Calculated properties

SevenNet-0 (machine-learned potential) gives rhombohedral PbMgSe2 [R-3m] a compression modulus of 61 GPa.
GGA-PBE predicts that monoclinic Ti2P2As3I3 [Cm] (+3% strain along [010], no Poisson relaxation) has a density of states within about 0.2 eV of the Fermi energy of 0.439 states/eV per atom.
GGA-PBE predicts that tetragonal ordered SnS0.2Te0.8 [I4/mmm] (+1.5% axial strain in the [001] direction) has a mean transverse strain ε_trans of -0.097 %.
LDA predicts that monoclinic ordered Ga0.25Al0.75As0.25Sb0.75 [Cm] (ε_biax = -1% in the (100) plane) has a CBM effective mass of 0.07 m_0.
TASK predicts that rhombohedral YInN2 [R-3m] (under 3 GPa) has a calculated direct band gap of 3.182 eV.
GGA-PBE gives rhombohedral HfTaC2 [R-3m] (ε_biax = -0.5% in the (0001) plane) a lattice strain Δd/d_0 of the (0001) planes of 0.292 %.
GGA-PBE gives TaVN2 [Amm2] (-0.8% biaxial strain in the (001) plane) a density of states within about 0.2 eV of the Fermi energy of 0.108 states/eV per atom, a total energy per atom referenced to zero strain of 3.118 meV atom⁻¹ and an average in-plane stress (tensile positive) of -6.150 GPa.
GGA-PBE gives GeCdZn4O6 [Cm] an average nearest-neighbor distance at the 4-coordinate Ge site of 2.204 Å.
SevenNet-0 (machine-learned potential) gives cubic InHF [F-43m] a second-order elastic constant C11 of 111.3 GPa, a second-order elastic constant C12 of 49.88 GPa and a second-order elastic constant C44 of -9.67 GPa.
GGA-PBE predicts that La2FeAlO6 [P4/mmm] (at 12 GPa) (remark: doubtful) has a net spin moment of 0.23 Bohr magnetons per atom.
r²SCAN gives orthorhombic SnWO5 [Pmm2] (under 4 GPa) a lattice constant a of 3.794 Å, a b-axis length of 13.31 Å, a unit cell dimension c of 3.803 Å, a calculated density of 6.614 g/cm^3, an average distance from each atom to its closest neighbor of 1.876 Å and a minimum first-shell distance around O of 1.773 Å.
LDA gives tetragonal SrNiSnH [P4/nmm] (ε_biax = +1.2% in the (100) plane) a volume of 18.4 Å³ per atom.